Computed values

DFT-r2SCAN predicts that Y2Rh3PtGe4 in P-4m2 has an absorptive part of the interband relative permittivity at 3 eV of 9.1 and an absorptive part of the interband relative permittivity at 5 eV of 7.4.
DFT-r2SCAN predicts that antiperovskite Dy3AlC has an absorptive part of the interband relative permittivity at 0.5 eV of 28, an absorptive part of the interband relative permittivity at 0.75 eV of 21, an absorptive part of the interband relative permittivity at 1 eV of 17, an absorptive part of the interband relative permittivity at 1.25 eV of 16, an absorptive part of the interband relative permittivity at 1.5 eV of 14 and an absorptive part of the interband relative permittivity at 2 eV of 17.
DFT-r2SCAN predicts that Cu3GeSe4 in I-42m has an absorptive part of the interband relative permittivity at 3 eV of 4.8 and an absorptive part of the interband relative permittivity at 5 eV of 7.2.
DFT-r2SCAN predicts that La3YIn in Cmcm has an absorptive part of the interband relative permittivity at 3 eV of 9.4 and an absorptive part of the interband relative permittivity at 5 eV of 5.1.
DFT-r2SCAN gives Li4RhH6 in R-3c an absorptive part of the interband relative permittivity at 0.5 eV of 15, an absorptive part of the interband relative permittivity at 0.75 eV of 13, an absorptive part of the interband relative permittivity at 1 eV of 6.3, an absorptive part of the interband relative permittivity at 1.25 eV of 9.9, an absorptive part of the interband relative permittivity at 1.5 eV of 7.0 and an absorptive part of the interband relative permittivity at 2 eV of 0.46.
DFT-r2SCAN gives LaRh2Sn in R-3m an absorptive part of the interband relative permittivity at 0.5 eV of 61, an absorptive part of the interband relative permittivity at 0.75 eV of 31, an absorptive part of the interband relative permittivity at 1 eV of 26, an absorptive part of the interband relative permittivity at 1.25 eV of 20, an absorptive part of the interband relative permittivity at 1.5 eV of 16 and an absorptive part of the interband relative permittivity at 2 eV of 21.
r2SCAN+rVV10 gives Sr2AuAs2 in C2/m an absorptive part of the interband relative permittivity at 0.5 eV of 3.6, an absorptive part of the interband relative permittivity at 0.75 eV of 2.8, an absorptive part of the interband relative permittivity at 1 eV of 3.1, an absorptive part of the interband relative permittivity at 1.25 eV of 4.7, an absorptive part of the interband relative permittivity at 1.5 eV of 9.7 and an absorptive part of the interband relative permittivity at 2 eV of 11.
DFT-r2SCAN predicts that Zr2NiZn6 in P-3m1 has an absorptive part of the interband relative permittivity at 0.5 eV of 97, an absorptive part of the interband relative permittivity at 0.75 eV of 70, an absorptive part of the interband relative permittivity at 1 eV of 49, an absorptive part of the interband relative permittivity at 1.25 eV of 28, an absorptive part of the interband relative permittivity at 1.5 eV of 22 and an absorptive part of the interband relative permittivity at 2 eV of 18.